First-principles data

| formula | theory | net Bader charge on the adsorbate [e] | work function change on adsorption (one adsorbate per 1.35 nm²) [eV] | highest harmonic wavenumber of the adsorbate [cm-1] |
|---|---|---|---|---|
| CH₃C(C)CHC(CH₂)CH₂/Ru(10-15) | rev-vdW-DF2 | -0.89 | -0.53 | 3118 |